PBE+D3(BJ) run on 1T-SnSe2 [P-3m1] finished: conduction-band effective mass = 0.26 m₀ [measured: electron mass 0.4 m_e (single crystal, effective mass, n-type, uncertainty 0.2)]
PBE+D3(BJ) run on rhombohedral In2SeS [R3m], ultrathin sheet, 1 layer finished: conduction-band effective mass = 0.22 m₀